crystal  method  maximum spin magnetic moment on a single atom [Bohr magnetons]  observed
spinel nickel germanate  DFT (LDA)  1.527  ordered moment = 2.2 μB (cubic, for Ni, 4.2 K)